crystal	space group	system	theory	remark	result
FeNiB₂(0 1 0)	No. 26	11.7-Å-thick slab	r2SCAN	doubtful	N(E) within ~0.2 eV of EF 0.574 states/eV per atom
CdCuGe(0 1 0)	No. 46	6.3-Å-thick slab	PET-MAD-S 1.6 (machine-learned potential)	-	surface energy per unit area 0.67 J/m²
MgPb(1 0 0)	No. 51	16.0-Å-thick slab	LDA	doubtful: it includes the strain energy of another functional's geometry	surface energy per unit area 0.52 J/m²
LaAuAl₃(1 0 0)	No. 107	6.6-Å-thick slab	PBEsol	-	WF 3.96 eV
Tl2ZnICl3	P21	-	PBE	-	average distance from I to the nearest atom 2.663 Å; average distance from Cl to the nearest atom 2.290 Å
Cd₂Zn₈Te₃S₃Se₄	No. 6	-	PBE	-	me* 0.11 m_e
Ti₄CN	No. 22	-	SCAN	-	computed band gap 0.00 eV
anticotunnite sodium sulfide	-	neutral point defect V_Na (4-fold site), 24-atom simulation cell, S-rich chemical potentials	MACE-MPA-0 (machine-learned potential)	-	defect formation energy 0.39 eV
Pd₂Au₃	-	(100)-oriented film, parent-cubic {211} orientation, thickness of about 8 Å, with replacement of the outermost palladium by platinum	PBE	-	WF 5.49 eV
marcasite-type osmium diphosphide(0 1 0)	-	8.8-Å-thick slab	r2SCAN	-	VBM depth below vacuum 5.40 eV
nickel carbonate	No. 167	neutral point defect Hᵢ, relative to the pure elements, supercell of 40 atoms	r2SCAN	doubtful: it includes the strain energy of another functional's geometry	defect formation energy 2.48 eV
BiSb₃Te₆	No. 6	2D slab, 2-layer slab	PBE+D3(BJ)	-	electron affinity χ 4.32 eV
NbSb₂O₇F	No. 65	-	SevenNet-0 (machine-learned potential)	-	K0 191 GPa
Li₄AlGa₃O₈	No. 1	-	r2SCAN	-	volume 10.6 Å³ per atom
rock-salt indium phosphide	No. 225	point defect Si_P, substituted fraction x = 1/16	RPBE	doubtful	N(E) within ~0.4 eV of EF 0.480 states/eV per atom
zinc tin arsenide	No. 160	neutral point defect As_Zn, relative to the pure elements, supercell of 28 atoms	optB88-vdW	doubtful: it includes the strain energy of another functional's geometry	defect formation energy 2.14 eV
Nb2AsP	Imm2	(010) surface, 3.4 Å film	PBE	-	⟨dNN⟩ 2.451 Å; film thickness measured between the outermost atomic centers 4.818 Å; smallest interatomic separation 2.412 Å
InAl₂P₃	No. 156	biaxial ε∥ = -2.4% in (0001) ∥ {111}_cubic	PBEsol	-	cell parameter a 3.866 Å; cell length c 9.855 Å
ordered AlP₀.₆As₀.₄(112̄0)	No. 160	4.0-Å-thick slab	LDA	doubtful: it includes the strain energy of another functional's geometry	surface energy per unit area 0.85 J/m²
ordered W₀.₂₅Mo₀.₇₅S₂	No. 25	neutral point defect V_S (site 3 of 4), relative to the pure elements, supercell of 24 atoms	rev-vdW-DF2	-	defect formation energy 3.36 eV
ordered Ge₀.₈₇₅Sn₀.₁₂₅	No. 156	point defect In_Ge (site 5 of 7), 14.3% In substitution	PBEsol	-	cell parameter a 4.115 Å; cell length c 13.93 Å; average distance from the impurity site to the 4 nearest atoms 2.623 Å; volumetric strain based on volume per atom 5.004 %
Mg₄TeSSe₂	No. 121	-	PBE+D3(BJ)	-	hole effective mass (harmonic mean over directions) 0.629 m_e; Mg₂SSe–Mg₂TeSe mixing energy (P4̄m2 endmembers as reference) 0.326 meV per atom
Zn₃CdTe₂Se₂	No. 42	-	Stillinger-Weber (force field)	-	K0 64 GPa
Fe₃Ga	-	(111)-oriented film, thickness ≈ 8 Å	LDA	-	net magnetic moment μ 1.77 μB per atom